Calculated properties

At the PBEsol level, NaGe5 (#113) (+2% uniaxial strain along [110], other dimensions held) (remark: doubtful) shows a total energy per atom referenced to zero strain of 3.330 meV per atom.